Simulation summary

| Compound | Symmetry | System | Method | Remark | Result |
|---|---|---|---|---|---|
| ordered CuGa0.5Al0.5O2 | Pmma | - | r²SCAN | - | unit-cell parameter a 11.36 Å; b lattice parameter 2.904 Å; lattice parameter c 5.044 Å |
| Bi4Si3O12 | I-43d | Ga on the Bi site, 1 in 8 | r²SCAN | - | unit-cell parameter a 10.26 Å; mean dopant-site bond length (CN = 3) 1.818 Å; per-atom volume change ΔV/V_0 -1.445 % |
| weberite-type Na2Te2O7 | - | Mg on the Na site (site 1 of 2), 1 in 8 | r²SCAN | - | unit-cell parameter a 7.274 Å; b lattice parameter 10.23 Å; lattice parameter c 7.349 Å; mean dopant-site bond length (CN = 8) 2.407 Å; per-atom volume change ΔV/V_0 -0.131 % |
| hcp Fe | P63/mmc | Si substitutional, 1 in 36 | PBEsol | doubtful | unit-cell parameter a 2.432 Å; lattice parameter c 3.872 Å; mean dopant-site bond length (CN = 12) 2.442 Å; per-atom volume change ΔV/V_0 1.094 % |